DFT results

[r2SCAN] H interstitial in an amorphous In-Ga mixed oxide (In:Ga = 3:1 by moles of metal), 180-atom cell, configuration 8, Fermi energy at the conduction band edge, ½H2 reference (remark: a learned potential made the glass; the activation energy is too high, to judge by measurements): sum of the lowest formation energy and the long-range migration barrier, charge +1 = -0.23 eV
[r²SCAN ΔSCF] amorphous In-Ga-O with In:Ga = 1:1, O atom (neighbours Ga at 1.90 Å (which has 5 O), In at 2.20 Å (5 O), In at 2.23 Å (6 O), In at 2.34 Å (5 O); 3.64 Å from the defect) at an O vacancy holding one H (charge -1; as H on metal; the missing O was bonded to 1 In and 2 Ga; nearest metals Ga at 1.9 Å, Ga at 2.0 Å, In at 2.2 Å, In at 3.1 Å and Ga at 3.2 Å) (remark: not checked against measurements; a learned potential made the glass; it may ionize in a larger cell; metals trap two of the electrons, and in HSE06 such forms are almost never as stable as charge +1; without the cell's charged background, about 0.2 eV higher per unit of positive charge): O 1s chemical shift in binding energy, referenced to the average of all O sites in the defect-free film = -0.49 eV
[rev-vdW-DF2] CHCHO on the (111) surface of iridium: adsorbate net charge from Bader charge analysis = -0.39 e, adsorbate-induced work function change, one adsorbate per 1.03 nm² = -0.59 eV, highest-frequency harmonic mode of the adsorbate = 2987 cm^-1
[r²SCAN-D4//ωB97X-D3(BJ)] EI fragmentation PH(CF3) + e⁻ → [CF3]⁺ + PH + 2e⁻ (gas phase) (remark: not checked against measurements): minimum energy thermochemically required for the reaction at 0 K = 11.82 eV
[r²SCAN + spin-orbit coupling + Boltzmann transport with a constant mean free path] Ti2PbC MAX phase, relaxed using the r2SCAN functional (remark: the same calculation in r2SCAN missed its lab check; so anisotropic that a polycrystal's value can lie far from the mean): 295 K Hall concentration (unsigned, from the mean Hall coefficient) = 1.65 ×10²² cm⁻³, carrier Hall mobility normalised to a mean free path of 1 nm at 295 K = 2.81 cm² V⁻¹ s⁻¹
[B2GP-PLYP-D3(BJ)//ωB97X-D3(BJ)] F⁺ fragment ion production via e⁻ + CoF2(OH) → CoF(OH) + F⁺ + 2e⁻ in the gas phase (remark: not checked against measurements; an electronic state is unsure): minimum energy thermochemically required for the reaction at 0 K = 20.37 eV
[optB88-vdW on rev-vdW-DF2 geometries] Pt(111) (clean surface), ordered monolayer of the thiol C4H10S (R-SH → RS* + ½ H2, R = butyl), molecules packed at 3.75 per nm², 1 to a cell (remark: not checked against measurements): energy of reaction per attached molecule starting from the unfunctionalised substrate and the gas (negative if downhill) = -1.88 eV
[r2SCAN] Rh (space group Fm-3m), C trapped at a vacancy, C next to 5 Rh (remark: not checked against measurements): binding energy of interstitial carbon to the vacancy excluding ZPE (positive for attraction) = 0.51 eV, Eb of interstitial C to the vacancy (with ZPE, Eb > 0 for attraction) = 0.52 eV
[r2SCAN] Σ13 (510)[001] symmetric tilt grain boundary in C11b WSi2: nearest-neighbour Si–Si spacing (minimum) = 2.43 Å, minimum Si-W internuclear distance = 2.44 Å, nearest-neighbour W–W spacing (minimum) = 3.02 Å
[PBE0-D3(BJ)/SMD//B3LYP-D4 with no outer waters] the aqueous equilibrium [Cr(H2O)6]³⁺ + Cl⁻ ⇌ [CrCl(H2O)5]²⁺ + H2O (remark: the same calculation in ωB97M-V/SMD missed its lab check; the method's mean absolute error on like measurements is 8.8 log units): lg K for complex formation at 25 °C = 12.4
[HSE06] monoclinic ZrO2 (space group P21/c), Cl on O's site next to interstitial O, in its lowest form at each charge (remark: not checked against measurements): lowest principal value of the force dipole tensor at defect charge q = -1, Fermi level at the top of the valence band (positive when it dilates the crystal) = 1.8 eV, elastic dipole tensor, middle principal component, q = -1, EF at VBM, positive if the defect expands the lattice = 12.5 eV, largest elastic dipole eigenvalue at charge -1, Fermi energy at the valence-band maximum (positive if the lattice expands) = 18.9 eV
[r²SCAN+rVV10] SiH3(NMe2) adsorbed on AlN(0001), with NH2 on three in four of the top Al atoms and NH3 on the rest, molecular adsorbate, areal density 1.00 nm⁻² (remark: the slab has an unscreened polarization field): surface deformation energy = 0.04 eV, adsorbate strain energy (distortion/interaction analysis) = 0.02 eV, E_int between the deformed adsorbate and surface = -0.58 eV, nonlocal correlation contribution to the adsorption energy (dispersion) = -0.31 eV
[rev-vdW-DF2] dimerized Si(100) slab (2×1 reconstruction, one terminal H per dimer atom), band of the Si-H stretch of SiH bonded to three Si (3 modes per cell) at the reacting site before the step Si-H* + Si(nPr)Cl3 → Si-Si(nPr)Cl2* + HCl, computational cell 1.2 nm² in area: ⟨d⟩ of the stretching bonds = 1.505 Å
[r2SCAN] SiGe (F-43m) with Bi on 1.56% of the Si sites (3.7×10²⁰ cm⁻³), ordered alloy, periodic array of neutral dopants, at the undoped r2SCAN lattice (remark: the same calculation in HSE06 missed its lab check): spin–orbit coupling (SOC) correction to the optical mass for rigid-band filling of the pure host to the same electron density = 0.0 %
[B2GP-PLYP-D3(BJ)//ωB97X-D3(BJ)] gas-phase dissociative ionization e⁻ + GaH3(OMe2) → GaH2(OMe2)⁺ + H + 2 e⁻ (remark: not checked against measurements): minimum energy thermochemically required for the reaction at 0 K = 8.84 eV
[RPBE//rev-vdW-DF2] SiCl2* on Si-terminated TiSi(210) (cell axes b < c < a) (remark: the same calculation in rev-vdW-DF2 missed its lab check): adsorption energy, with more negative values meaning stronger binding = -1.47 eV, E_form (ref. HCl(g), SiH4(g), H2(g)) = -1.55 eV
[PBEsol ΔSCF on r²SCAN geometries] alpha-quartz SiO2 (space group P3221), P on Si's site, charge +1, atom: Si with 4 O at 1.60 to 1.67 Å, 3.1 Å from the defect (remark: such values missed their lab check; the frozen core may make Si's shifts 10 to 20% too large): Si 2p core-electron binding energy shift (ΔCEBE) relative to the pristine lattice = 1.30 eV
[HSE06] SiO2 on Si3N4, N atom (bonded to 2 Si at 1.62 Å with an angle of 128°; 3.5 Å from the defect's centre; 3.7 Å into the amorphous Si3N4 from the interface) at an N vacancy (charge -1; 5.8 Å into the amorphous Si3N4 from the interface) in a stack (remark: one small model of the interface): IAO partial charge on N in the ground state = -1.20 e
[HSE06-D3//r²SCAN+rVV10] Si2Cl6 on the wurtzite ZnO(10-10) facet, hydroxylated with 3.0 terminal and 3.0 bridging OH per nm² and carrying 3.0 H2O per nm², molecular adsorbate, areal density 0.75 nm⁻² (remark: not checked against measurements; at best metastable, as a reacted form is lower in r2SCAN+rVV10; a bond of the surface opens): Ead (negative values indicate attraction to the surface) = -1.37 eV
[harmonic transition-state theory on optB88-vdW//rev-vdW-DF2] decomposition Ni(CH2CHCH2)* → Ni(CH2CCH2)* + H* over Ni-terminated δ-Ni2Si(100), indexed with b < a < c (remark: the same calculation in rev-vdW-DF2 missed its lab check on barriers; the barrier may be too low, as DFT didn't follow the whole path): log10 of the forward rate constant in s⁻¹ at 200 °C = 4.0, log10 of the forward rate constant in s⁻¹ at 300 °C = 5.6, log10 of the forward rate constant in s⁻¹ at 400 °C = 6.8, 300 °C reverse rate constant per site at unit coverages, log10(k/s⁻¹) = 10.7
[r²SCAN+rVV10] amorphous Al2O3 surface with an OH density of 7.2 nm⁻², reaction O-H* + Hf(NMe2)4 → O-Hf(NMe2)3* + HNMe2 (Hf(NMe2)4 = tetrakis(dimethylamido)hafnium) at a full inhibitor layer of butylphosphonic acid (bound by BuPO3H2 + OH* → PC4H10O3* + H2O; 5.4 per nm²), less one molecule per cell,, 1.11 nm² of surface per supercell (remark: not checked against measurements; from a constrained structure, not a true saddle; one patch of a glass that a learned potential made; the reference layer relaxed to a lower form; the slab has a lower form): energy of the transition state with respect to the separated reactants = 4.71 eV, activation barrier from the adsorbed state = 5.62 eV
[binary-encounter-Bethe (BEB) theory on Hartree-Fock orbitals with an ωB97M-V threshold] gaseous MoO2Cl2(SMe2), name: dichloro(dimethyl sulfide)dioxomolybdenum (remark: not checked against measurements; Hartree-Fock's electronic state may differ from DFT's): electron-impact total ionization cross section (TICS) at 12 eV = 0.281 Å², electron-impact total ionization cross section (TICS) at 15 eV = 1.84 Å², electron-impact total ionization cross section (TICS) at 20 eV = 6.18 Å², electron-impact total ionization cross section (TICS) at 30 eV = 12.9 Å², electron-impact total ionization cross section (TICS) at 50 eV = 18.8 Å², electron-impact total ionization cross section (TICS) at 70 eV = 20.4 Å²
[r²SCAN+rVV10] wurtzite AlN with Sc on 25% of the cation sites, with the dopants filling whole columns along c, stress-free, Al36Sc12N48 cell, uniform polarization reversal through the layered hexagonal structure (remark: this method missed its lab check; real films switch at far lower fields): homogeneous-switching coercive field from the path's steepest slope, forward = 20.1 MV/cm, intrinsic switching field from the maximum slope of the energy path, backward = 20.1 MV/cm
[harmonic transition-state theory on rev-vdW-DF2] the reaction CF3C(O)2CHC(CF3)O* → CHC(CF3)O* + CF3C(O)O* on Ru(0001) (remark: this method missed its lab check on barriers): log10 of the forward rate constant in s⁻¹ at 200 °C = 7.9, log10 of the forward rate constant in s⁻¹ at 300 °C = 8.9, log10 of the forward rate constant in s⁻¹ at 400 °C = 9.6, 300 °C reverse rate constant per site at unit coverages, log10(k/s⁻¹) = 0.7
[scalar-relativistic r²SCAN] neutral Ru atom interacting with a neutral Pd atom in vacuum, lowest-energy state found, separate α and β spatial orbitals: Nα − Nβ at R = 0.35 Å = 4, Nα − Nβ at R = 0.4 Å = 2, Nα − Nβ at R = 0.45 Å = 2, Nα − Nβ at R = 0.5 Å = 4, Nα − Nβ at R = 0.7 Å = 2, Nα − Nβ at R = 0.8 Å = 2
[r2SCAN] low-density a-InGaZnO4 (ρ = 5.24 g/cm³), Zn atom (bonded to 4 O; 3.96 Å from the defect) at an O vacancy holding one H (charge +1; as H on metal; the missing O was bonded to 2 In and 1 Ga; nearest metals In at 2.0 Å, Ga at 2.0 Å, In at 2.1 Å, Ga at 3.0 Å and In at 3.5 Å) (remark: not checked against measurements; a learned potential made the glass; without the cell's charged background, about 0.2 eV higher per unit of positive charge; with the core hole its sign may differ): Zn 1s binding energy shift in the initial-state approximation, relative to the Zn mean in the pristine film = -0.21 eV, initial-state zinc 1s core-electron binding energy minus that of the same atom without the defect = -0.21 eV
[HISS] an O vacancy near the interface of amorphous SiO2 on amorphous InGaZnO4 (model 2), 0.5 Å into the amorphous SiO2 from interface 2 (remark: one site in one model; includes a wider rearrangement of the stack; the same calculation in HSE06 missed its lab check): (+2/0) charge transition level above the a-InGaZnO4 VBM = 3.26 eV
[r²SCAN on r²SCAN+rVV10 geometries] amorphous Si52N56H16 (a model of Si-rich SiN:H at 13 at.% H concentration), reaction Si-H + HF → Si-F + H2 of one molecule with one Si-H bond, at the bond with the lowest-energy activated complex found (remark: barely checked against measurements; the glass is a bond-switching model; probably about 0.2 eV too low, to judge by coupled cluster on molecules): activation energy relative to the molecule's lowest-energy state next to the bond = 1.11 eV
[r2SCAN] Cu (space group Fm-3m), interstitial P, most stable site, P next to 6 Cu, host Cu displaced off the lattice sites: shortest phosphorus-copper distance = 2.06 Å, P–vacancy distance (vacancy on the nearest ideal Cu site) = 1.16 Å
[scalar-relativistic Hartree-Fock] neutral Sc atom interacting with a neutral Fe atom in vacuum, lowest-lying state found, central collision (b = 0), energy in the centre-of-mass frame (remark: not checked against measurements): distance of closest approach r0 at E = 10 eV = 1.508 Å, distance of closest approach r0 at E = 30 eV = 1.171 Å, distance of closest approach r0 at E = 100 eV = 0.897 Å, distance of closest approach r0 at E = 300 eV = 0.694 Å, distance of closest approach r0 at E = 1000 eV = 0.505 Å, distance of closest approach r0 at E = 3000 eV = 0.3371 Å
[harmonic transition-state theory on RPBE//rev-vdW-DF2] CH2CHCC* → CHCHCC* + H* on Mo(110): log10 of the forward rate constant in s⁻¹ at 200 °C = 8.5, log10 of the forward rate constant in s⁻¹ at 300 °C = 9.4, log10 of the forward rate constant in s⁻¹ at 400 °C = 10.0, 300 °C reverse rate constant per site at unit coverages, log10(k/s⁻¹) = 5.9
[B2GP-PLYP-D3(BJ)//ωB97X-D3(BJ)] removal of one chlorine atom from an isolated CH2ClI molecule to leave CH2I (remark: not checked against measurements): energy required to break the bond at T = 0 K = 3.28 eV